{"compound": "monoclinic HgMn5Cl12", "space_group": "C2/m, monoclinic", "method": "r2SCAN+U+rVV10 shifted to the HSE06 gap", "optical absorption edge at 1 μm⁻¹ (direct transitions only) [eV]": 4.07, "calculated absorption onset relative to the band gap [eV]": 0.35, "optical absorption edge at 10 μm⁻¹ (direct transitions only) [eV]": 5.29, "optical absorption coefficient for vertical transitions at a wavelength of 589 nm [per μm]": 0.00, "ideal PCE at 0.5 μm absorber thickness (direct transitions only) [%]": 0.1}
{"compound": "monoclinic CaVO2(PO4)", "space_group": "P2_1/c, monoclinic", "method": "r2SCAN shifted to the HSE06 gap", "optical absorption edge at 1 μm⁻¹ (direct transitions only) [eV]": 4.08, "calculated absorption onset relative to the band gap [eV]": 0.14, "optical absorption edge at 10 μm⁻¹ (direct transitions only) [eV]": 4.27, "optical absorption coefficient for vertical transitions at a wavelength of 589 nm [per μm]": 0.00, "ideal PCE at 0.5 μm absorber thickness (direct transitions only) [%]": 0.0}
{"compound": "monoclinic C6H12N2S4", "space_group": "C2/m, monoclinic", "method": "r2SCAN+rVV10 shifted to the HSE06 gap", "optical absorption edge at 1 μm⁻¹ (direct transitions only) [eV]": 3.55, "calculated absorption onset relative to the band gap [eV]": 0.29, "optical absorption edge at 10 μm⁻¹ (direct transitions only) [eV]": 3.70, "optical absorption coefficient for vertical transitions at a wavelength of 589 nm [per μm]": 0.00, "ideal PCE at 0.5 μm absorber thickness (direct transitions only) [%]": 1.0}
{"compound": "NaPaNp2O8", "space_group": "C2", "method": "r2SCAN shifted to the HSE06 gap", "optical absorption edge at 1 μm⁻¹ (direct transitions only) [eV]": 3.32, "calculated absorption onset relative to the band gap [eV]": 0.13, "optical absorption edge at 10 μm⁻¹ (direct transitions only) [eV]": 4.77, "optical absorption coefficient for vertical transitions at a wavelength of 589 nm [per μm]": 0.00, "ideal PCE at 0.5 μm absorber thickness (direct transitions only) [%]": 1.8}
{"compound": "monoclinic C2H8N6NiS2", "space_group": "P2_1/c, monoclinic", "method": "r2SCAN+rVV10 shifted to the HSE06 gap", "optical absorption edge at 1 μm⁻¹ (direct transitions only) [eV]": 3.72, "calculated absorption onset relative to the band gap [eV]": 0.09, "optical absorption edge at 10 μm⁻¹ (direct transitions only) [eV]": 5.50, "optical absorption coefficient for vertical transitions at a wavelength of 589 nm [per μm]": 0.00, "ideal PCE at 0.5 μm absorber thickness (direct transitions only) [%]": 0.5}
{"compound": "triclinic PbMnSn2Cl8", "space_group": "P-1, triclinic", "method": "r2SCAN+U+rVV10 shifted to the HSE06 gap", "optical absorption edge at 1 μm⁻¹ (direct transitions only) [eV]": 3.94, "calculated absorption onset relative to the band gap [eV]": 0.16, "optical absorption edge at 10 μm⁻¹ (direct transitions only) [eV]": 4.20, "optical absorption coefficient for vertical transitions at a wavelength of 589 nm [per μm]": 0.00, "ideal PCE at 0.5 μm absorber thickness (direct transitions only) [%]": 0.1}
{"compound": "orthorhombic C2O2Cl2", "space_group": "Pbca, orthorhombic", "method": "r2SCAN+rVV10 shifted to the HSE06 gap", "optical absorption edge at 1 μm⁻¹ (direct transitions only) [eV]": 4.29, "calculated absorption onset relative to the band gap [eV]": 0.08, "optical absorption edge at 10 μm⁻¹ (direct transitions only) [eV]": 5.21, "optical absorption coefficient for vertical transitions at a wavelength of 589 nm [per μm]": 0.00, "ideal PCE at 0.5 μm absorber thickness (direct transitions only) [%]": 0.0}
{"compound": "orthorhombic Li2CeO3", "space_group": "Cmmm, orthorhombic", "method": "r2SCAN shifted to the HSE06 gap", "optical absorption edge at 1 μm⁻¹ (direct transitions only) [eV]": 4.69, "calculated absorption onset relative to the band gap [eV]": 0.34, "optical absorption edge at 10 μm⁻¹ (direct transitions only) [eV]": 4.80, "optical absorption coefficient for vertical transitions at a wavelength of 589 nm [per μm]": 0.00, "ideal PCE at 0.5 μm absorber thickness (direct transitions only) [%]": 0.0}
{"compound": "monoclinic ordered CrBr0.5Cl1.5", "space_group": "Pm, monoclinic", "method": "r2SCAN+U+rVV10 shifted to the HSE06 gap", "optical absorption edge at 1 μm⁻¹ (direct transitions only) [eV]": 3.30, "calculated absorption onset relative to the band gap [eV]": 0.14, "optical absorption edge at 10 μm⁻¹ (direct transitions only) [eV]": 5.77, "optical absorption coefficient for vertical transitions at a wavelength of 589 nm [per μm]": 0.00, "ideal PCE at 0.5 μm absorber thickness (direct transitions only) [%]": 2.1}
{"compound": "triclinic Rb2SbO(OH)5", "space_group": "P-1, triclinic", "method": "r2SCAN shifted to the HSE06 gap", "optical absorption edge at 1 μm⁻¹ (direct transitions only) [eV]": 5.13, "calculated absorption onset relative to the band gap [eV]": 0.16, "optical absorption edge at 10 μm⁻¹ (direct transitions only) [eV]": 6.31, "optical absorption coefficient for vertical transitions at a wavelength of 589 nm [per μm]": 0.00, "ideal PCE at 0.5 μm absorber thickness (direct transitions only) [%]": 0.0}
{"compound": "triclinic C10H8O2", "space_group": "P-1, triclinic", "method": "r2SCAN+rVV10 shifted to the HSE06 gap", "optical absorption edge at 1 μm⁻¹ (direct transitions only) [eV]": 5.31, "calculated absorption onset relative to the band gap [eV]": 0.42, "optical absorption edge at 10 μm⁻¹ (direct transitions only) [eV]": 5.50, "optical absorption coefficient for vertical transitions at a wavelength of 589 nm [per μm]": 0.00, "ideal PCE at 0.5 μm absorber thickness (direct transitions only) [%]": 0.0}
{"compound": "monoclinic Ba2AlF7", "space_group": "C2/c, monoclinic", "method": "r2SCAN shifted to the HSE06 gap", "optical absorption edge at 1 μm⁻¹ (direct transitions only) [eV]": 9.02, "calculated absorption onset relative to the band gap [eV]": 0.19, "optical absorption edge at 10 μm⁻¹ (direct transitions only) [eV]": 9.89, "optical absorption coefficient for vertical transitions at a wavelength of 589 nm [per μm]": 0.00, "ideal PCE at 0.5 μm absorber thickness (direct transitions only) [%]": 0.0}
{"compound": "Ba2MgO3", "space_group": "C2/c", "method": "r2SCAN shifted to the HSE06 gap", "optical absorption edge at 1 μm⁻¹ (direct transitions only) [eV]": 5.28, "calculated absorption onset relative to the band gap [eV]": 0.19, "optical absorption edge at 10 μm⁻¹ (direct transitions only) [eV]": 5.60, "optical absorption coefficient for vertical transitions at a wavelength of 589 nm [per μm]": 0.00, "ideal PCE at 0.5 μm absorber thickness (direct transitions only) [%]": 0.0}
{"compound": "scheelite GdNbO4", "method": "r2SCAN shifted to the HSE06 gap", "optical absorption edge at 1 μm⁻¹ (direct transitions only) [eV]": 5.70, "calculated absorption onset relative to the band gap [eV]": 0.16, "optical absorption edge at 10 μm⁻¹ (direct transitions only) [eV]": 5.81, "optical absorption coefficient for vertical transitions at a wavelength of 589 nm [per μm]": 0.00, "ideal PCE at 0.5 μm absorber thickness (direct transitions only) [%]": 0.0}
{"compound": "rhombohedral RbNa(BF4)2", "space_group": "R-3m, rhombohedral", "method": "r2SCAN shifted to the HSE06 gap", "optical absorption edge at 1 μm⁻¹ (direct transitions only) [eV]": 11.07, "calculated absorption onset relative to the band gap [eV]": 0.53, "optical absorption edge at 10 μm⁻¹ (direct transitions only) [eV]": 11.60, "optical absorption coefficient for vertical transitions at a wavelength of 589 nm [per μm]": 0.00, "ideal PCE at 0.5 μm absorber thickness (direct transitions only) [%]": 0.0}
{"compound": "Ba2GaNbO6", "space_group": "R-3m", "method": "r2SCAN shifted to the HSE06 gap", "optical absorption edge at 1 μm⁻¹ (direct transitions only) [eV]": 4.94, "calculated absorption onset relative to the band gap [eV]": 0.31, "optical absorption edge at 10 μm⁻¹ (direct transitions only) [eV]": 5.30, "optical absorption coefficient for vertical transitions at a wavelength of 589 nm [per μm]": 0.00, "ideal PCE at 0.5 μm absorber thickness (direct transitions only) [%]": 0.0}